Simulation summary

reaction Al(iPr-amd)(C2H5)* → Al(iPr-amd)* + C2H5* on Al/Cu-terminated η2-CuAl(001) (axes b < c < a), iPr-amd: N,N'-diisopropylacetamidinate
functional: rev-vdW-DF2
Al-C distance in the transition state (breaking bond): 2.89 Å
magnitude of the transition state's imaginary frequency (rigid slab): 55 cm-1
net Bader charge on the adsorbate in the transition state: 0.15 e
zero-point correction to the forward barrier: -0.03 eV